[r²SCAN] orthorhombic Sn2Ir2Ba (space group Cmme, #67), substitutional Al impurity at the Sn site (4-fold site), substitution level 1/12: energy of substitution = -0.4 eV
[HSE] tetragonal AlTa2 (space group I41/amd, #141), substitutional W impurity at the Ta site (next to 6 Al and 6 Ta), substitution level 1/16: energy of substitution = 0.8 eV
[r²SCAN] orthorhombic Cd4SSe2Te (space group Pma2, #28), substitutional In impurity at the Cd site (next to 1 S, 1 Se and 2 Te), substitution level 1/16: energy of substitution = 0.9 eV
[PET-OMat-S (machine-learned potential)] Na2UTeO7 (space group Ama2), Ca substituting for Na (8-fold site), 1 in 8: energy of substitution = -3.1 eV
[SOGGA11] monoclinic Cu2Co8NbTi (space group Cm, #8), substitutional Pd impurity at the Cu site (next to 12 Co, 3 Cu and 1 Nb), substitution level 1/6 (remark: doubtful: it includes the strain energy of another functional's geometry): energy of substitution = -0.6 eV
[DFT-LDA] wurtzite GaAs (space group P63mc), Hg substituting for Ga, 1 in 18 (remark: doubtful: it includes the strain energy of another functional's geometry): energy of substitution = 1.4 eV
[HSE] CV2 (space group P-3m1), Sn substituting for V, 1 in 18 (remark: doubtful: it includes the strain energy of another functional's geometry): energy of substitution = 3.6 eV
[AM05] monoclinic Sn2GeSi3N8 (space group C2/m, #12), substitutional Sb impurity at the Si site (6-fold site), substitution level 1/6 (remark: doubtful: it includes the strain energy of another functional's geometry): energy of substitution = 4.1 eV
[DFT-LDA] trigonal AlGa3Se4 (space group P3m1, #156), substitutional I impurity at the Se site (site 5 of 8), substitution level 1/24 (remark: doubtful: it includes the strain energy of another functional's geometry): energy of substitution = 1.2 eV
[r2SCAN+rVV10] LiSr3IrO6 (space group R-3c), Co substituting for Ir, 1 in 4 (remark: doubtful: the run may have ended in a false, metastable or unconverged electronic or spin state): energy of substitution = -0.4 eV
[GGA-PBEsol] triclinic Si8Ge3Sn5 (space group P1, #1), substitutional As impurity at the Sn site (next to 1 Ge and 3 Si), substitution level 1/10 (remark: doubtful: it includes the strain energy of another functional's geometry): energy of substitution = 0.3 eV
[r2SCAN+SOC] Sn4AsSeS2 (space group P2/m), I substituting for S (site 1 of 2), 1 in 8: energy of substitution = 0.6 eV